At the rev-vdW-DF2 level, GeSn3S6Te2 in P3m1 shows a heat of formation of -0.3 eV atom⁻¹.
According to r2SCAN, NbZr$_{5}$C$_{5}$ in C2/m (+1.5% uniaxial strain along [001], other dimensions held) has an average distance from each atom to its closest neighbor of 2.288 Å, a shortest center-to-vertex distance in the C coordination polyhedron of 2.256 Å and a distance from carbon to the furthest atom in its first coordination sphere of 2.391 Å.
According to PBEsol, TiLiSe$_{2}$ in R$\bar{3}$m (on the lattice of LiCrSe2) has a magnetization M of 0.2 μB per atom.
According to RPA@r2SCAN, SrNi2O3 in Cmmm has a heat of formation of -1.6 eV atom⁻¹.
According to PBE0-1/3, Ga$_{3}$Se$_{2}$S in P3m1 (at 8 GPa) has a calculated direct band gap of 3.371 eV.
At the TASK level, Sr3MgFe2O9 in P3m1 shows a maximum atom-resolved spin moment of 2.747 μB.
According to vdW-DF2, Au$_{5}$Cr$_{3}$ in Cmmm (+3% biaxial strain in the (001) plane) (remark: not the ground state) has a magnetization M of 1.5 μB per atom.
At the EAM (force field) level, Al$_{5}$CuPtAg in P4mm (+1.5% uniaxial strain along [001]) (remark: doubtful: it relaxed to a cell whose proportions differ from the given one's by over 8%) shows an energy relative to the unstrained structure of 0.566 meV atom⁻¹ and a uniaxial normal stress (compression negative) of 0.755 GPa.
At the LDA level, AlSCl in R3m shows a Voigt–Reuss–Hill shear modulus of 18.09 GPa, an aggregate Young's modulus Y (VRH) of 45.91 GPa, an elastic modulus C$_{11}$ of 96.85 GPa, an elastic modulus C$_{12}$ of 26.88 GPa and an elastic modulus C$_{13}$ of 10.61 GPa.
At the MACE-MPA-0 (machine-learned potential) level, Ga$_{2}$Cr$_{2}$Lu in I4/mmm shows a lowest Γ-point phonon frequency excluding acoustic modes (imaginary reported as negative) of -92.35 1/cm.
According to MACE-MPA-0 (machine-learned potential), Bi$_{2}$NiRuTi$_{2}$ in I$\bar{4}$2d has an incompressibility of 120 GPa.
At the r2SCAN+rVV10 level, MoZrSnSe$_{6}$ in P3m1 shows an average volume per atom of 24 Å^3/atom.